{"compound": "NaLi4InO4", "space_group": "C2/m", "method": "r2SCAN+rVV10", "volumetric mass density [g/cm³]": 4.00, "E_compound − E_competing phases [meV/atom]": 31, "E_coh [eV/atom]": 4.11}
{"compound": "NaRhGeO4", "space_group": "Pnma", "method": "DFT (r2SCAN)", "volumetric mass density [g/cm³]": 5.06, "E_compound − E_competing phases [meV/atom]": 8, "E_coh [eV/atom]": 4.68}